Calculated properties

We ran CHGNet 0.3.0 (machine-learned potential) on ZrNbCN (P4/mmm) (-1.5% uniaxial strain along [001]) and found that its E(ε) − E(0) is 2.124 meV/atom and its uniaxial stress σ (positive in tension) is -4.357 GPa.
When Ni4GeSi3 (R3) (+0.5% biaxial strain in the (0001) plane) is calculated with MACE-MPA-0 (machine-learned potential), the E(ε) − E(0) is 0.413 meV/atom and the average in-plane stress (tensile positive) is 1.129 GPa.
When trigonal Mg2ZnO3 (magnesium zinc oxide) (#164) (ε_biax = +3% in the (0001) plane) is calculated with rigid-ion Morse (force field), the E(ε) − E(0) is 17.55 meV/atom and the average in-plane stress (tensile positive) is 9.521 GPa.
We ran DFT-PBE on monoclinic ordered In0.5Ga1.5O3 (#8) (under uniaxial strain of +0.75% in the [010] direction) and found that its E(ε) − E(0) is 0.408 meV/atom and its uniaxial stress σ (positive in tension) is 1.651 GPa.
We ran DFT (LDA) on PbSn2O3 (P4/nmm) (+0.75% uniaxial strain along [001]) and found that its E(ε) − E(0) is 0.096 meV/atom and its uniaxial stress σ (positive in tension) is 0.232 GPa.
We ran DFT-r2SCAN on rutile stannic oxide (#136) (under uniaxial strain of -1.5% in the [100] direction) and found that its E(ε) − E(0) is 1.249 meV/atom and its uniaxial stress σ (positive in tension) is -1.935 GPa.
We ran DFT-PBE on hexagonal Ti4AlN3 (titanium aluminum nitride) (#194) (under uniaxial strain of +2.4% in the [11-20] direction) and found that its E(ε) − E(0) is 6.677 meV/atom and its uniaxial stress σ (positive in tension) is 8.019 GPa.
When tetragonal strontium stannate (ε_biax = +1.5% in the (100) plane) is calculated with SevenNet-l3i5 (machine-learned potential), the E(ε) − E(0) is 4.996 meV/atom and the average in-plane stress (tensile positive) is 3.786 GPa.
We ran PBE+D3(BJ) on trigonal ordered Mg0.5Zn0.5O (#156) (ε_biax = +1% in the (0001) plane) and found that its E(ε) − E(0) is 1.398 meV/atom and its average in-plane stress (tensile positive) is 1.859 GPa.
When rhombohedral ordered Ga0.5Al0.5Sb (#160) (ε_biax = -1% in the (0001) plane) is calculated with DFT (LDA), the E(ε) − E(0) is 2.249 meV/atom and the average in-plane stress (tensile positive) is -1.306 GPa.
We ran DFT-PBEsol on hexagonal Sb4 Si3 (#176) (under uniaxial strain of +3% in the [1-100] direction) and found that its E(ε) − E(0) is 3.192 meV/atom and its uniaxial stress σ (positive in tension) is 1.082 GPa.
We ran PET-MAD-S 1.6 (machine-learned potential) on GeSnO4 (P21/c) (+1.6% biaxial strain in the (001) plane, other dimensions held) and found that its E(ε) − E(0) is 7.665 meV/atom and its average in-plane stress (tensile positive) is 6.899 GPa.
When Cu7Al (R-3m) (-1.6% biaxial strain in the (11-20) plane) is calculated with PET-MAD-S 1.6 (machine-learned potential), the E(ε) − E(0) is 4.906 meV/atom and the average in-plane stress (tensile positive) is -4.084 GPa.
When tetragonal Ge1 Sb1 Sc1 Se4 (#119) (under uniaxial strain of -1.2% in the [001] direction) is calculated with PET-OMat-S (machine-learned potential), the E(ε) − E(0) is 1.421 meV/atom and the uniaxial stress σ (positive in tension) is -1.515 GPa.
When tetra-auricupride (AuCu) (ε_biax = +1% in the (001) plane) is calculated with PET-OMat-S (machine-learned potential) (remark: doubtful: it relaxed to a cell whose proportions differ from the given one's by over 8%), the E(ε) − E(0) is 0.334 meV/atom and the average in-plane stress (tensile positive) is 0.334 GPa.
When orthorhombic Ba3Ti2SnO9 (barium titanium tin oxide) (#65) (under uniaxial strain of -1.2% in the [100] direction) is calculated with DFT-r2SCAN, the E(ε) − E(0) is 1.713 meV/atom and the uniaxial stress σ (positive in tension) is -3.489 GPa.
We ran MACE-MPA-0 (machine-learned potential) on orthorhombic TiNbO4 (titanium niobium oxide) (#51) (under uniaxial strain of -1.5% in the [010] direction) and found that its E(ε) − E(0) is 0.575 meV/atom and its uniaxial stress σ (positive in tension) is -0.639 GPa.
We ran GFN1-xTB (tight binding) on Cu (Fm-3m) (+1.6% biaxial strain in the (001) plane, other dimensions held) and found that its E(ε) − E(0) is 3.256 meV/atom and its average in-plane stress (tensile positive) is 2.201 GPa.
We ran PET-OMat-S (machine-learned potential) on tetragonal Ge1 Ni2 Si1 Yb1 (#107) ([100], [001] shear strain component = +6.75%) and found that its E(ε) − E(0) is 14.11 meV/atom and its shearing stress (τ) is 4.351 GPa.
We ran r²SCAN+rVV10 on trigonal S3 Se1 Sn1 Ti1 (#156) (ε_biax = +2.4% in the (0001) plane) and found that its E(ε) − E(0) is 12.30 meV/atom and its average in-plane stress (tensile positive) is 3.592 GPa.
When CdZnSSe (P3m1) (-1.5% biaxial strain in the (0001) plane) is calculated with PET-OMat-S (machine-learned potential), the E(ε) − E(0) is 3.228 meV/atom and the average in-plane stress (tensile positive) is -1.413 GPa.
We ran SevenNet-0+D3(BJ) (machine-learned potential) on monoclinic YInN2 (yttrium indium nitride) (#11) (+3% biaxial strain in (010), no Poisson relaxation) and found that its E(ε) − E(0) is 25.00 meV/atom and its average in-plane stress (tensile positive) is 9.217 GPa.
When B1 calcium sulphide ([110], [001] shear strain component = +6.75%) is calculated with MACE-MPA-0 (machine-learned potential), the E(ε) − E(0) is 10.73 meV/atom and the shearing stress (τ) is 2.178 GPa.
When a nanosheet of ZrMoSe4 (zirconium molybdenum selenide) (uniaxial strain of +1% in the sheet plane, transverse to the shortest primitive vector) is calculated with GFN1-xTB (tight binding), the E(ε) − E(0) is 0.441 meV/atom and the in-plane uniaxial stress (+ tensile, − compressive) is 0.489 N/m.